When a surface Mo atom (bonded to O and 10 Mo, and to Cl of the adsorbate; 1.1 Å below the adsorbate-free surface's top heavy atom; one of 2 alike) beside reacted BCl3 (split into BCl2 (on Mo and O) and Cl (on Mo)) on Mo(110), with half a layer of O in threefold hollows (2×1) (coverage 0.89 per nm²) is calculated with PBEsol ΔSCF on r2SCAN+rVV10 geometries (remark: its lab check passed, but had no case like this; other products may be lower), the Mo 3d5/2 XPS peak position on a Fermi-referenced binding-energy scale calibrated with one measured line is 228.02 eV and the Mo 3d5/2 core-level shift with respect to the substrate line is 0.12 eV.